Computed values

* AgBO2 (C2/c): rVV10 formation energy per atom -1.6 eV atom⁻¹
* Ca₂Cu₃Si (R3̄m): PET-MAD-S 1.6 (machine-learned potential) formation energy per atom -0.2 eV atom⁻¹
* TiMoSi (Ima2): PBEsol formation energy per atom -0.6 eV atom⁻¹
* Cd₇Se₅Te₂ (R3m): PBEsol+D3(BJ) (remark: doubtful: it includes the strain energy of another functional's geometry) formation energy per atom -0.4 eV atom⁻¹
* BaPbSe2 (P63/mmc): LDA (remark: doubtful: it includes the strain energy of another functional's geometry) formation energy per atom -1.2 eV atom⁻¹
* KNa₄CuO₂Se (P4/mmm): r2SCAN formation energy per atom -1.3 eV atom⁻¹
* CaSrAgGa (F4̄3m): PET-OMAD-S (machine-learned potential) formation energy per atom -0.3 eV atom⁻¹
* Y₂CuGa (Fm3̄m): PBEsol formation energy per atom -0.4 eV atom⁻¹
* ordered AlSe₀.₂₅S₀.₇₅ (Cm): rVV10 formation energy per atom -0.9 eV atom⁻¹
* In₂B₂P₃As (P4̄m2): OFR2 formation energy per atom 0.0 eV atom⁻¹
* Ti₆TaAlC₄ (P6̄m2): r2SCAN formation energy per atom -0.8 eV atom⁻¹
* K₃Tl₂InI₆ (Cm): BEEF-vdW formation energy per atom -1.2 eV atom⁻¹
* YAu₂As₂ (P3̄m1): optB88-vdW formation energy per atom -0.5 eV atom⁻¹
* K2AuCuTe2 (P-6m2): PBEsol formation energy per atom -0.6 eV atom⁻¹
* K₃BAs₂ (C2/c): WC formation energy per atom -0.3 eV atom⁻¹
* Li₂CuBi (Cmcm): HSE06 formation energy per atom -0.4 eV atom⁻¹
* BaAl2ZrO6 (P-3m1): HSE06 (remark: doubtful: it includes the strain energy of another functional's geometry) formation energy per atom -3.0 eV atom⁻¹
* Ba2LuAsO6 (Fm-3m): HSE06 (remark: doubtful: it includes the strain energy of another functional's geometry) formation energy per atom -2.7 eV atom⁻¹
* ordered InTe₀.₅Se₀.₅ (P6̄m2): r2SCAN+D3(BJ) formation energy per atom -0.5 eV atom⁻¹
* CsCuC₂ (P4/mmm): RPA@r2SCAN formation energy per atom 0.2 eV atom⁻¹
* Hf₄AlPb (I422): MACE-MPA-0 (machine-learned potential) formation energy per atom -0.1 eV atom⁻¹
* In₃GaP₃As (R3m): r2SCAN formation energy per atom -0.4 eV atom⁻¹
* NaTl₃Br₄ (Cmmm): AM05 (remark: doubtful: it includes the strain energy of another functional's geometry) formation energy per atom -1.0 eV atom⁻¹
* Mg₂Si₂P₃As (C2): HSE06 (remark: doubtful: it includes the strain energy of another functional's geometry) formation energy per atom -0.5 eV atom⁻¹